Calculated properties

orthorhombic La₂Ir₂Ag [Immm] was studied in r2SCAN, where its reflectance at 450 nm equals 46 %, its reflectance at 550 nm equals 47 %, its reflectance at 633 nm equals 50 % and its reflectance at 650 nm equals 52 %.

Within r2SCAN, Ba2Zn2Al [C2/m] is found to have a reflectance at 450 nm of 49 %, a reflectance at 550 nm of 48 %, a reflectance at 633 nm of 52 % and a reflectance at 650 nm of 53 %.

Within r2SCAN, tetragonal HfCu₄Zn₅ [P4/mmm] is found to have a reflectance at 450 nm of 42 %, a reflectance at 550 nm of 63 %, a reflectance at 633 nm of 81 % and a reflectance at 650 nm of 83 %.

Within r2SCAN, cubic RhPdPtSn [F4̄3m] is found to have a reflectance at 450 nm of 50 %, a reflectance at 550 nm of 56 %, a reflectance at 633 nm of 54 % and a reflectance at 650 nm of 54 %.

MgTiPt2Bi2 [I-42d] was studied in r2SCAN, where its reflectance at 450 nm equals 55 %, its reflectance at 550 nm equals 49 %, its reflectance at 633 nm equals 49 % and its reflectance at 650 nm equals 49 %.

Within r2SCAN, cubic CaAu₇ [Fm3̄m] is found to have a reflectance at 450 nm of 59 %, a reflectance at 550 nm of 68 %, a reflectance at 633 nm of 75 % and a reflectance at 650 nm of 75 %.

orthorhombic LiSr₂Si₃ [Fddd] was studied in r2SCAN, where its reflectance at 450 nm equals 40 %, its reflectance at 550 nm equals 37 %, its reflectance at 633 nm equals 36 % and its reflectance at 650 nm equals 36 %.

Within r2SCAN, tetragonal SrPd₂GaSb [P4/nmm] is found to have a reflectance at 450 nm of 44 %, a reflectance at 550 nm of 55 %, a reflectance at 633 nm of 63 % and a reflectance at 650 nm of 64 %.

Sc2MgAg [Fm-3m] was studied in r2SCAN, where its reflectance at 450 nm equals 46 %, its reflectance at 550 nm equals 49 %, its reflectance at 633 nm equals 42 % and its reflectance at 650 nm equals 41 %.

Within r2SCAN, orthorhombic La₆YAg₅ [Cmmm] is found to have a reflectance at 450 nm of 48 %, a reflectance at 550 nm of 59 %, a reflectance at 633 nm of 63 % and a reflectance at 650 nm of 63 %.

Within r2SCAN, orthorhombic TaMn₂B₄ [Immm] is found to have a reflectance at 450 nm of 49 %, a reflectance at 550 nm of 54 %, a reflectance at 633 nm of 56 % and a reflectance at 650 nm of 56 %.

Within r2SCAN, tetragonal ErCu₄Al₈ [I4/mmm] is found to have a reflectance at 450 nm of 67 %, a reflectance at 550 nm of 65 %, a reflectance at 633 nm of 64 % and a reflectance at 650 nm of 63 %.

tetragonal Ti₂Ta₂Ir [I4/mmm] was studied in r2SCAN, where its reflectance at 450 nm equals 50 %, its reflectance at 550 nm equals 56 %, its reflectance at 633 nm equals 62 % and its reflectance at 650 nm equals 64 %.

Within r2SCAN, trigonal Ca₂MgAg₃ [P3̄m1] is found to have a reflectance at 450 nm of 71 %, a reflectance at 550 nm of 83 %, a reflectance at 633 nm of 85 % and a reflectance at 650 nm of 85 %.

Within r2SCAN+rVV10, tetragonal Ca₄ScTe₅ [I4/mmm] is found to have a reflectance at 450 nm of 28 %, a reflectance at 550 nm of 22 %, a reflectance at 633 nm of 19 % and a reflectance at 650 nm of 18 %.

Within r2SCAN+rVV10, trigonal SrTi₈S₁₆ [P3̄m1] is found to have a reflectance at 450 nm of 24 %, a reflectance at 550 nm of 39 %, a reflectance at 633 nm of 36 % and a reflectance at 650 nm of 36 %.

Within r2SCAN, Pt4Cu3 [C2/m] is found to have a reflectance at 450 nm of 64 %, a reflectance at 550 nm of 68 %, a reflectance at 633 nm of 71 % and a reflectance at 650 nm of 72 %.

cubic Co₃InN [Pm3̄m] was studied in r2SCAN, where its reflectance at 450 nm equals 41 %, its reflectance at 550 nm equals 47 %, its reflectance at 633 nm equals 51 % and its reflectance at 650 nm equals 51 %.

orthorhombic Pd₂Ag₅Al [Pbam] was studied in r2SCAN, where its reflectance at 450 nm equals 51 %, its reflectance at 550 nm equals 67 %, its reflectance at 633 nm equals 78 % and its reflectance at 650 nm equals 79 %.

Within r2SCAN, cubic V₂MoCr [F4̄3m] is found to have a reflectance at 450 nm of 56 %, a reflectance at 550 nm of 63 %, a reflectance at 633 nm of 61 % and a reflectance at 650 nm of 61 %.

Within r2SCAN, LaMg9Zn2 [I41/amd] is found to have a reflectance at 450 nm of 68 %, a reflectance at 550 nm of 74 %, a reflectance at 633 nm of 75 % and a reflectance at 650 nm of 75 %.

Within r2SCAN, tetragonal Ca₂LaGaO [P4/mmm] is found to have a reflectance at 450 nm of 45 %, a reflectance at 550 nm of 45 %, a reflectance at 633 nm of 45 % and a reflectance at 650 nm of 45 %.

Within r2SCAN, tetragonal La₂Pd₄CuGe₃ [P4̄m2] is found to have a reflectance at 450 nm of 45 %, a reflectance at 550 nm of 45 %, a reflectance at 633 nm of 50 % and a reflectance at 650 nm of 51 %.

tetragonal Sc₂MnPtC [P4/mmm] was studied in r2SCAN, where its reflectance at 450 nm equals 39 %, its reflectance at 550 nm equals 40 %, its reflectance at 633 nm equals 45 % and its reflectance at 650 nm equals 47 %.

orthorhombic Nb₃BAs [Cmcm] was studied in r2SCAN, where its reflectance at 450 nm equals 48 %, its reflectance at 550 nm equals 52 %, its reflectance at 633 nm equals 54 % and its reflectance at 650 nm equals 54 %.

TbH2 [Fm-3m] was studied in r2SCAN, where its reflectance at 450 nm equals 29 %, its reflectance at 550 nm equals 22 %, its reflectance at 633 nm equals 9 % and its reflectance at 650 nm equals 6 %.

tetragonal ordered Au₃In₀.₇₅Al₀.₂₅ [P4/mmm] was studied in r2SCAN, where its reflectance at 450 nm equals 60 %, its reflectance at 550 nm equals 69 %, its reflectance at 633 nm equals 74 % and its reflectance at 650 nm equals 75 %.

Within r2SCAN, hexagonal Ba₂Mg₆Ga₃ [P6̄2m] is found to have a reflectance at 450 nm of 56 %, a reflectance at 550 nm of 46 %, a reflectance at 633 nm of 54 % and a reflectance at 650 nm of 53 %.

Within r2SCAN, cubic Ca₂AgSn [Fm3̄m] is found to have a reflectance at 450 nm of 53 %, a reflectance at 550 nm of 47 %, a reflectance at 633 nm of 50 % and a reflectance at 650 nm of 51 %.

Zr3Ir4 [R-3] was studied in r2SCAN, where its reflectance at 450 nm equals 49 %, its reflectance at 550 nm equals 53 %, its reflectance at 633 nm equals 55 % and its reflectance at 650 nm equals 56 %.

Within r2SCAN, SrSc4Al5 [P4/mmm] is found to have a reflectance at 450 nm of 58 %, a reflectance at 550 nm of 60 %, a reflectance at 633 nm of 57 % and a reflectance at 650 nm of 58 %.

La3Pt8Ag [R3m] was studied in r2SCAN, where its reflectance at 450 nm equals 52 %, its reflectance at 550 nm equals 52 %, its reflectance at 633 nm equals 53 % and its reflectance at 650 nm equals 54 %.